Simulation summary

At the HSE06 level, Fe6PtPdNi2 (space group P4mm) (-1.5% biaxial strain in the (001) plane) shows a calculated band gap of 0.0 eV.